## monoclinic Hf2CoLaN4 (C2/m, No. 12)
r2SCAN results
D_calc: 9.11 g/cm^3
energy relative to the most stable decomposition products: 202 meV atom⁻¹
cohesive energy E_c: 6.42 eV atom⁻¹
DOS at the Fermi level: 0.11 per eV per atom

## MgFeSnO4 (P4122)
r2SCAN+U results
D_calc: 5.30 g/cm^3
energy relative to the most stable decomposition products: -7 meV atom⁻¹

## monoclinic CrFeTe5 (P21/c, No. 14)
r2SCAN+rVV10 results
D_calc: 6.73 g/cm^3
energy relative to the most stable decomposition products: 31 meV atom⁻¹
DOS at the Fermi level: 0.22 per eV per atom

## cubic BeB2 (F-43m, No. 216)
r2SCAN results
D_calc: 2.55 g/cm^3
energy relative to the most stable decomposition products: 97 meV atom⁻¹
cohesive energy E_c: 5.40 eV atom⁻¹
measured: BeB2 (phase not stated): density 2.42 g/cm³ (theoretical density)

## Y2Mo2O7 (Fd-3m)
r2SCAN results
D_calc: 5.91 g/cm^3
cohesive energy E_c: 6.48 eV atom⁻¹
DOS at the Fermi level: 0.229 per eV per atom

## monoclinic SnMnBi2S6 (P21/c, No. 14)
r2SCAN+rVV10 results
D_calc: 5.67 g/cm^3
energy relative to the most stable decomposition products: 20 meV atom⁻¹
cohesive energy E_c: 3.63 eV atom⁻¹

## monoclinic ZrO4C (C2, No. 5), no spin
r2SCAN+rVV10 results
D_calc: 3.66 g/cm^3
cohesive energy E_c: 6.69 eV atom⁻¹

## CdAlGeAs3 (Pc)
r2SCAN+rVV10 results
D_calc: 5.00 g/cm^3
energy relative to the most stable decomposition products: 11 meV atom⁻¹
cohesive energy E_c: 3.33 eV atom⁻¹